1. Hf(NMe2)4 adsorbed on amorphous HfO2 with 6.7 OH per nm², coverage 0.84 per nm², reacted: HfC8H25N4 (with H from the surface, on Hf and O): ωB97M-V//r²SCAN+rVV10 (remark: not checked against measurements; one small patch, and a learned potential made the glass; other products may be lower) reactive adsorption energy from the gas (negative if exothermic) -3.25 eV
2. reaction TiF* → Ti* + F* on Si-terminated C54-TiSi2(111) precovered with 8.8 Si per nm², 1.36 nm² cell: RPBE//rev-vdW-DF2 (remark: this method puts whole depositions too far uphill) reaction energy (each species adsorbed separately) 0.75 eV
3. a single Co adatom on Ta(110) under 3% of biaxial tension: r²SCAN+rVV10 (remark: functionals disagree on its spin) distance to the nearest Ta atom (at its lowest site) 2.46 Å, height above the clean surface's outermost atom (at its lowest site) 1.58 Å, Bader charge (at its lowest site) -0.64 e, magnitude of its Hirshfeld spin moment (at its lowest site) 1.68 μB
4. dissociative electron attachment to gas-phase CrO₂Cl(NH₂) forming NH₂⁻ and CrO₂Cl: PBE0-D3(BJ)//ωB97X-D3(BJ) (remark: not checked against measurements; the double hybrid and the other functionals disagree) thermochemical threshold energy at 0 K 2.26 eV
5. quartz (silica) [P3₂21], H interstitial (Hᵢ), net spin 1 μB at charge 0 and 0 μB at charge -1: HISS (remark: one charge is never the lowest (negative U); such values missed their lab check) relaxation energy (charge 0, from the geometry of charge -1) 2.88 eV, relaxation energy (charge -1, from the geometry of charge 0) 2.79 eV
6. the reaction AlH2(acac)* → AlH(acac)* + H* on Ru(0001), acac: acetylacetonate: non-spin-polarized r²SCAN+rVV10//rev-vdW-DF2 in VASP (remark: the same calculation in rev-vdW-DF2 missed its lab check; these minima needn't be the lowest) forward barrier from the local minimum just before the transition state 0.071 eV, reverse barrier from the local minimum just after the transition state 0.028 eV
7. free-standing slab model of the anatase (I41/amd) TiO₂ (001) surface containing 6 cation layers, 2×2 cell, with 1 × (3 O replaced by 2 N) on each face per 57 Å² cell: r²SCAN on r²SCAN+rVV10 geometries (remark: not checked against measurements; these methods wrongly put other TiO2 phases below rutile) energy relative to the bulk rutile (P42/mnm) phase and free NH3 and H2O at 0 K 684.0 meV per cation, energy of the crystal that it was cut from relative to the bulk rutile (P42/mnm) phase -42.5 meV per cation
8. wurtzite GaN doped with Ti (18.8% of cation sites), charge-compensated by cation vacancies (6.25% of cation sites), stress-free, one quasi-random Ga36Ti9N48 cell, uniform polarization reversal through the layered hexagonal structure: r²SCAN+rVV10 (remark: this method missed its lab check; real films switch at far lower fields) intrinsic coercive field from the path's steepest slope (forward) 29.0 MV/cm, intrinsic coercive field from the path's steepest slope (backward) 18.0 MV/cm
9. B-Nb2O5 [C2/c], Mo on Nb's site: hybrid DFT (HSE06) (remark: a charge may not be stable) lowest stable charge -3 e
10. polar orthorhombic (Pca21) Hf0.5Zr0.5O2 with W on 12.5% of the cation sites and compensating vacancies on 6.25% of the cation sites, stress-free, one quasi-random Zr14Hf12W4O64 cell, single domain, axis 1 the long one and 3 along the polarization as counted from fluorite: hybrid DFT (HSE06) (remark: not checked against measurements; the polar phase is strongly distorted) elastic constant C11 160 GPa, elastic constant C22 291 GPa, elastic constant C33 271 GPa, elastic constant C23 102 GPa, elastic constant C13 26 GPa, elastic constant C12 86 GPa
11. monoclinic (P21/c) HfO2 with Mg on 3.12% of the cation sites and compensating vacancies on 1.56% of the O sites, clamped to the polar phase's (111) plane at -3% biaxial strain, in its own lowest orientation, one quasi-random Hf31MgO63 cell: r²SCAN+rVV10 (remark: the monoclinic phase is strongly distorted) effective coordination number of Mg 5.4, mean bond length of Mg 2.073 Å, effective coordination number of Hf 6.4, mean bond length of Hf 2.104 Å, effective coordination number of O 3.3, mean bond length of O 2.107 Å
12. diamond cubic silicon, substitutional W impurity (WSi): hybrid DFT (HSE06) distance from the W atom to its nearest neighbour, Si (charge -1) 2.39 Å, displacement of the W atom from the lattice site (charge -1) 0.06 Å
13. one Ag atom on free-standing monolayer 1T-ZrS2 with two S vacancies, one in each face and as close as they can be: rev-vdW-DF2 on r²SCAN+rVV10 geometries (remark: the same calculation in r2SCAN+rVV10 missed its lab check; the empty opening is metastable) binding energy (at its deepest site, against the free atom, positive if bound) 2.76 eV, energy relative to the free atom (at the transition state for passing through) -1.47 eV, energy relative to an adatom on the pristine sheet (at its deepest site) -1.28 eV, energy relative to an adatom on the pristine sheet (at the transition state for passing through) 0.02 eV
14. aqueous cleavage of the Si-Cl bond of Si(SiH3)3-Cl (a cluster model of silicon after a halogen's etch) by water (helped by NH4⁺), 3 further explicit waters, etchant at 1 mol/L, direct path with no adduct: r²SCAN-D4/SMD//B3LYP-D4 (remark: this method missed its lab check) Gibbs energy barrier at 25 °C (largest rise from the reactants or any minimum reached first) 43.9 kJ/mol, log10 of the Eyring rate per bond in s⁻¹ (25 °C, 1 mol/L of etchant) 5.1
15. the reaction CH2N* → CH2* + N* on Si-terminated CoSi2(111): rev-vdW-DF2 (remark: this method missed its lab check) activation barrier from the adsorbed reactant 1.87 eV
16. clean (111) facet of Cu, reaction HfCp(NMe2)3 → Hf(C5H5)(NMe2)2* + NMe2* (HfCp(NMe2)3 = (cyclopentadienyl)tris(dimethylamido)hafnium) at a full inhibitor layer of CF3COOH (bound by CF3COOH → C2O2F3* + ½ H2; 6.1 per nm²), less one molecule per cell,, 1.48 nm² cell, gas at 10 Pa: transition-state theory on r²SCAN+rVV10 (remark: not checked against measurements; a surface atom is drawn up, over an unknown barrier; from a constrained structure, not a true saddle; the adsorbed precursor is ionized, so this holds only at about one per cell; the inhibitors move aside, over an unknown barrier; with estimated vibrations) log10 of the prefactor of the reaction from the adsorbed state in s⁻¹ (250 °C) 9.8, log10 of the rate constant of the reaction from the adsorbed state in s⁻¹ (250 °C) -4.6
17. zinc-blende Si₀.₅Ge₀.₅ [F4̄3m], Ge interstitial (Geᵢ), an ordered alloy, net spin 0 μB at charge +2 and 1 μB at charge +1: DD-r²SCAN (remark: one charge is never the lowest (negative U); such barriers missed their lab check, and real ones can be far lower) Marcus capture barrier (electron capture at charge +2) 0.20 eV, classical capture barrier from the configuration-coordinate curves (hole capture at charge +1) 1.37 eV, Marcus capture barrier (hole capture at charge +1) 1.10 eV
18. Al (aluminum) [Fm3̄m], 1/2⟨110⟩ 60-degree dislocation, Burgers vector 1/2⟨110⟩, line along ⟨110⟩, glide plane (111), dipole array with cores 24 Å apart: RPBE on PBEsol geometries (remark: not checked against measurements) line energy (core and elastic parts) 0.340 eV/Å
19. Mo₂N (dimolybdenum nitride) [I4₁/amd], Co substituting for Mo (CoMo), rich limits set by the pure elements or spontaneous vacancies, ignoring other compounds: DFT (r2SCAN) (remark: not checked against measurements; the host's order may not be its lowest; the perfect host can distort, which makes this less sure; may not be converged with the cell's size) solution energy (Mo-rich, Co from bulk Co) 0.00 eV, solution energy (N-rich, Co from bulk Co) -0.02 eV
20. CsCl-type nickel monoaluminide, Mn substituting for Ni (MnNi): DFT (PBEsol) (remark: not checked against measurements) isotropic principal value of the elastic dipole (positive if it expands the crystal) 0.6 eV
21. clean (110) facet of W, reaction Hf(NMe2)4 → C8H23HfN4* + H* (by C-H scission; Hf(NMe2)4 = tetrakis(dimethylamido)hafnium) at a full inhibitor layer of butanal (bound by butanal → C4H7O* + ½ H2; 4.0 per nm²), less one molecule per cell,, 1.48 nm² cell, gas at 10 Pa: transition-state theory on rev-vdW-DF2//r²SCAN+rVV10 (remark: not checked against measurements; with estimated vibrations) Arrhenius activation energy of the reaction from the adsorbed state (250 °C) 0.54 eV, log10 of the rate constant of the reaction from the adsorbed state in s⁻¹ (250 °C) 3.3, log10 of the reverse rate constant in s⁻¹ (250 °C) 4.9, log10 of the reaction probability per collision (250 °C) -7.9
22. rock-salt magnesium oxide, Mg vacancy defect (VMg), charge +1, spin 3/2, about C2v symmetry, nucleus: O with 5 Mg at 2.05 to 2.09 Å, 3.03 Å from the atom with the most spin, mean of 2 alike: hybrid DFT (HSE06) (remark: HSE06, which gave the structure, may spread the hole too far) isotropic ¹⁷O hyperfine coupling a -5.55 MHz, axial ¹⁷O hyperfine coupling b (A∥ = a + 2b) -6.90 MHz, quadrupole coupling eQVzz/h of ¹⁷O -1.73 MHz, field-gradient asymmetry η 0.44, net spin on the atom (in its Voronoi cell) 0.156 electrons, net s spin on the atom (in its PAW sphere) 0.004 electrons
23. vacancy on an O site in a stack of amorphous ZrO₂ with TiN(001) electrodes on both sides, 2.3 Å from the electrode's outer plane at interface 2, at a site bonded to 1 Ti + 3 Zr, 8.6×10¹³ per cm²: hybrid DFT (HSE06) (remark: one site in one model; the defect moves or rebonds away from this site; another form of the defect shifts it differently; includes a wider rearrangement of the stack; the oxide holds a little charge at the Fermi level; only its sign was checked against measurements) shift of the electron barrier (positive if the effective work function rises) -0.55 eV
24. wurtzite GaN with Er on 41.7% of the cation sites, stress-free, one quasi-random Ga28Er20N48 cell, lowest unconstrained path found for polarization reversal in 48 formula units: DFT (r2SCAN) (remark: not checked against measurements) switching barrier 52.2 meV per formula unit